Ge on Si's site near the interface of pseudomorphic Si0.5Ge0.5 on Si(001), 2.0 Å into the Si from interface 1, at a site bonded to 4 Si by TASK (remark: one site in one model; shallow levels aren't counted) => stable charge state across the Si0.5Ge0.5 band gap 0.00 e
a Si dangling bond (backed by two Si and one Ge) with added O near the interface of SiO2 on Si0.5Ge0.5(001) strained to Si, 0.8 Å into the Si0.5Ge0.5 from interface 2 by HISS (remark: one site in one model; shallow levels aren't counted; a lower structure may be missing; the passivant also bonds to other atoms) => stable charge state across the Si0.5Ge0.5 band gap -1 e
Si dangling bond (backed by one Ge, one O and one Si) with added NH2 near the interface of HfO2/SiO2 on Si0.5Ge0.5(001) strained to Si, d = 0.6 Å into Si0.5Ge0.5, measured from interface 1 (SiO2 on the upper (001) face of Si0.5Ge0.5) by DFT-r2SCAN (remark: one site in one model; shallow levels aren't counted; a lower structure may be missing) => stable charge state across the Si0.5Ge0.5 band gap 0.00 e